Sr2FeGeO6 (No. 225) by r²SCAN+U => wavelength of the dip in R(λ) 660 nm, reflectance at the local minimum of the reflection spectrum 6 %
HfNb2Te2 (I4/mmm) by r²SCAN+rVV10 => wavelength of the dip in R(λ) 720 nm, reflectance at the local minimum of the reflection spectrum 37 %
MgZrNiCu (F-43m) by DFT-r2SCAN => wavelength of the dip in R(λ) 720 nm, reflectance at the local minimum of the reflection spectrum 42 %
Y6Rh5Pd (Cmmm) by DFT-r2SCAN => wavelength of the dip in R(λ) 450 nm, reflectance at the local minimum of the reflection spectrum 33 %
PrRuGe (No. 129) by DFT-r2SCAN => wavelength of the dip in R(λ) 420 nm, reflectance at the local minimum of the reflection spectrum 41 %
La5ZnSe4 (No. 87) by r²SCAN+rVV10 => wavelength of the dip in R(λ) 440 nm, reflectance at the local minimum of the reflection spectrum 17 %
TaV5W4 (No. 123) by DFT-r2SCAN => wavelength of the dip in R(λ) 400 nm, reflectance at the local minimum of the reflection spectrum 52 %
LaNi2Si2 (No. 139) by DFT-r2SCAN => wavelength of the dip in R(λ) 670 nm, reflectance at the local minimum of the reflection spectrum 38 %